WMo3Te6S2 in Pm
functional: rev-vdW-DF2
effective mass of electrons: 0.60 m₀

HfSSe in C2/m, sheet, 1 layer
functional: PBE+D3(BJ)
effective mass of electrons: 0.32 m₀

aluminum trichloride in C2/m, isolated sheet, 2L
functional: rev-vdW-DF2
effective mass of electrons: 1.18 m₀

MgCdZnHgTe4 in Aem2
functional: GLLB-SC
effective mass of electrons: 0.10 m₀